| Crystal | Symmetry | System | Theory | Remark | Result |
|---|---|---|---|---|---|
| amorphous oxide of Ga and Zn in the atomic ratio 5:1 | - | O atom (bonded to 3 Ga; to 3 Ga and 1 Zn without the defect; 2.03 Å from the defect) at an O vacancy (charge 0; the missing O was bonded to 3 Ga; nearest metals Ga at 1.5 Å, Ga at 1.7 Å, Ga at 2.4 Å, Ga at 3.1 Å and Ga at 3.4 Å) | r2SCAN meta-GGA | not checked against measurements; a learned potential made the glass; with the core hole its sign may differ | initial-state O 1s core-level binding energy shift relative to the O average in the defect-free film -0.08 eV; defect-induced initial-state shift in the O 1s binding energy of the same atom 0.04 eV |
| BeO with 16.7% cation-site Zn doping in the layered-hexagonal (h-BN-type) phase, layers held planar | - | fully relaxed, single Be40Zn8O48 SQS | r2SCAN+rVV10 | not checked against measurements | ΔE relative to wurtzite 265.7 meV per formula unit |
| near-interface oxygen vacancy at SiO2/4H-SiC(1-100) | - | 2-coordinated site (all Si) in amorphous SiO2, 0.4 Å away from interface 1 | HSE06 hybrid DFT | one site in one model | total spin magnetization in charge state 0 0.00 μB; d(Si–Si), shortest across the vacancy in the 0 charge state 2.47 Å |
| OH adsorbed on AlN(10-10), with one F on each top Al and one H on each top N | - | coverage 1.08 per nm², intact | r2SCAN+rVV10 | a bond of the surface opens | adsorbate charge state from Bader charge analysis (net charge, electron gain negative) -0.87 e; adsorption-induced change in vacuum level, ΔE_vac -1.00 eV; magnitude of the net Hirshfeld spin moment on the adsorbate 0.00 μB |
| HfO2 in the monoclinic P21/c phase, Gd substituting on 12.5% of cation sites and F on 6.25% of anion sites | - | fully relaxed, single Hf28Gd4O60F4 SQS | r2SCAN meta-GGA | not checked against measurements | energy relative to the polar o-phase (Pca2_1) -46.5 meV per formula unit |
| C on Ga's site with added H near the interface of Al2O3 on cation-terminated In0.5Ga0.5As(001) | - | 2.9 Å below interface 1 on the In0.5Ga0.5As side, top Al2O3/cation-terminated In0.5Ga0.5As(001) interface | HSE06 hybrid DFT | one site in one model; one charge is only metastable; the defect moves or rebonds away from this site; this method missed its lab check | thermodynamic charge transition level ε(+2/+1) referenced to the In0.5Ga0.5As valence band maximum 0.71 eV |
| pristine MgO (100) facet | - | F atom (bonded to C; F-C 1.37 Å; one of 3 alike) of intact adsorbed hexafluoroacetylacetone (enol), adsorbate coverage of 0.71 per nm² | PBEsol ΔSCF on r2SCAN+rVV10 geometries | its lab check passed, but had no case like this; at best metastable, as a reacted form is lower; a bond of the surface opens | F 1s core-level binding energy (CLBE, from the surface's pre-adsorption vacuum level, aligned to one measured peak) 692.16 eV |
| Pbcn-phase HfO2:La, 6.25% cation-site substitution, 1.56% compensating V_O and 3.12% uncompensated V_O on the O sublattice | - | fully relaxed, single Hf30La2O61 SQS | r2SCAN+rVV10 | an electronic state is unsure | mean atomic charge of La from Bader analysis 2.06 e; mean atomic charge of Hf from Bader analysis 2.65 e; mean atomic charge of O from Bader analysis -1.37 e |
| ordered Mg0.75Cd0.25Te | P-43m, no. 215 | B dopant on a Te site (BTe), chemically ordered alloy | r2SCAN+rVV10 with HSE06 band edges | spin-orbit coupling matters here, and is left out; the host's gap may be too narrow | (3+/2+) charge transition level above the VBM 0.51 eV; (3+/2+) charge transition level below the CBM 2.24 eV; (2+/0) charge transition level above the VBM 0.67 eV; (2+/0) charge transition level below the CBM 2.08 eV; (0/1-) charge transition level above the VBM 1.34 eV; (0/1-) charge transition level below the CBM 1.42 eV |
| polar orthorhombic (Pca21) HfO2 with Na on 6.25% of the cation sites and compensating vacancies on 4.69% of the O sites | - | stress-free, one quasi-random Hf30Na2O61 cell, uniform polarization reversal with oxygen crossing the cation planes, through Pbcm | r2SCAN+rVV10 | - | mean anion travel with respect to the cation sublattice 0.755 Å; effective charge of an anion over its travel -1.96 e |
| C diffusion along the coincident-site Cu(111)/TaN(0001) heterointerface (Ta-terminated, WC-type TaN) | - | periodic interface cell with 4:3 surface cells, 30° between the lattices, TaN strain -0.6% × -0.6% | GGA-PBEsol | the same calculation in r2SCAN missed its lab check; an idealized interface | substitutional carbon energy relative to the most stable carbon state there 0.73 eV |
| ZrCl4* + SiI3* → ZrCl3* + SiClI3* on Si-terminated ZrSi2(021), indexed in the c < a < b setting | - | - | harmonic transition-state theory on RPBE//rev-vdW-DF2 | close to its periodic image, so may depend on the cell's size; only an estimate, as no saddle converged; further bonds break past the saddle | lg(k_f/s⁻¹) at 200 °C, site-normalised, unit coverages 2.6; lg(k_f/s⁻¹) at 300 °C, site-normalised, unit coverages 4.4; lg(k_f/s⁻¹) at 400 °C, site-normalised, unit coverages 5.7; log10 k_b (s⁻¹ per site, unit coverages) at 300 °C 9.8 |